compound; space group; case; theory; remark; result
wurtzite Al0.75Sc0.25N with Ti on 8.33% of the cation sites and C on 8.33% of the anion sites; -; stress-free, one quasi-random Al32Sc12Ti4C4N44 cell; DFT (PBEsol); not checked against measurements; "a lattice parameter 3.270 angstrom; lattice constant c 4.933 angstrom"
zinc-blende GaP; F-43m; Au on Ga's site, net spin 1 μB at charge -1 and 0 μB at charge -2; HSE06 hybrid DFT; -; "total mass-weighted distortion ΔQ (-1/-2) 2.06 amu^½ Å; largest atom displacement on changing charge state, -1/-2 0.08 angstrom"
Al₃Ti; I4/mmm; vacancy-mediated migration of copper, on the Al sublattice, in a pair with one Al vacancy; PBEsol on r2SCAN geometries; "not checked against measurements; activation energies built on it missed their lab check"; "migration energy in the (001) plane 1.36 eV; upper bound on the migration barrier for three-dimensional diffusion 1.81 eV; highest transition-state energy among the impurity hops, referenced to the ground-state impurity–vacancy complex 1.37 eV"
gas-phase reaction Ti2I8 → 2 TiI4; -; -; optB88-vdW//PBE0-D3(BJ); not checked against measurements; ΔH_298 of dissociation 17.3 kJ/mol
gaseous (tert-butylimido)tris(dimethylamido)tantalum (Ta(NtBu)(NMe2)3); -; C atom (bonded to N and 3 C), free molecule; r2SCAN on r2SCAN+rVV10 geometries; -; "C Bader charge (ground state) 0.50 e; Bader atomic charge q(C) in the core-hole final state, hole charge counted -0.63 e"
gaseous RuMe4⁻; -; doublet, anion of: tetramethylruthenium; ωB97X-D3(BJ); -; "Hirshfeld atomic charge of Ru 0.34 e; least positive methyl ligand charge (Hirshfeld) -0.40 e; maximum Hirshfeld charge on a single methyl ligand -0.27 e; Hirshfeld N_α − N_β for the Ru atom 0.80; lowest methyl ligand spin population (Hirshfeld) 0.02; highest Hirshfeld spin population among the methyl ligands 0.08"
SiH₄/TiO₂-terminated tetragonal SrTiO₃(001) (clean); -; undissociated, 0.83 molecules/nm²; RPBE-D3//r2SCAN+rVV10; "not checked against measurements; the real surface's reconstruction is left out"; adsorption energy (negative if bound) -0.98 eV
baddeleyite-type HfO₂; -; Moᵢ, charge -1, spin 1/2, about C1 symmetry, nucleus: O with 3 Hf at 2.12 to 2.17 Å and 1 Mo at 2.14 Å, 2.14 Å from the atom with the most spin; PBEsol on HSE06 geometries; -; "¹⁷O A_iso 0.27 MHz; anisotropic ¹⁷O hyperfine coupling constant b (A∥ = a + 2b) -5.42 MHz; ¹⁷O quadrupolar coupling constant C_Q 2.06 MHz; ∫(ρ↑ − ρ↓) dV over the atom's Voronoi cell 0.047 electrons"